vdW-DF3-opt1 gives a substitutional Mg impurity at the Ti site in titanium niobium silicide (TiNbSi) [P31m, no. 157] (1-in-9 replacement) a density of states N(E) averaged over approximately E_F ± 0.4 eV of 0.587 states/eV per atom.

GAM gives Ba2Pt3ZnSi4 [P-4m2] a density of states N(E) averaged over approximately E_F ± 0.4 eV of 0.456 states/eV per atom.

r2SCAN+SOC predicts that La2Ir4InGa3 intermetallic [P-4m2, no. 115] has a density of states N(E) averaged over approximately E_F ± 0.4 eV of 0.466 states/eV per atom.

r²SCAN gives a neutral Zn vacancy defect (site 1 of 2) in MgAgZn2 intermetallic [I-4m2, no. 119] (periodic cell with 32 atoms) (remark: doubtful) a density of states N(E) averaged over approximately E_F ± 0.4 eV of 0.247 states/eV per atom.

r²SCAN gives a substitutional Au impurity at the Rh site (site 4 of 5) in VFeRh14 intermetallic [P4/mmm, no. 123] (1-in-28 replacement) a density of states N(E) averaged over approximately E_F ± 0.4 eV of 1.093 states/eV per atom, an electron spin polarization in an energy window around E_F of 0.74 %, a total spin moment m_s of the cell of 7.636 μ_B and a largest single-site spin moment (m_max) of 3.319 μ_B.

r2SCAN+rVV10 gives Ti substituting for Sc in Sc2Mn2CSi2 [I4/mmm] (1 in 10) a density of states N(E) averaged over approximately E_F ± 0.4 eV of 0.655 states/eV per atom, an electron spin polarization in an energy window around E_F of 0.70 %, a total spin moment m_s of the cell of 10.58 μ_B and a largest single-site spin moment (m_max) of 1.491 μ_B.

LDA gives Hf4InGeN2 [P-6m2] a density of states N(E) averaged over approximately E_F ± 0.4 eV of 0.382 states/eV per atom.

HSEsol predicts that a substitutional Ca impurity at the Ba site (site 2 of 2) in barium scandium niobium oxide (Ba3ScNb2O9) [P-3m1, no. 164] (1-in-6 replacement) has a density of states N(E) averaged over approximately E_F ± 0.4 eV of 0.191 states/eV per atom.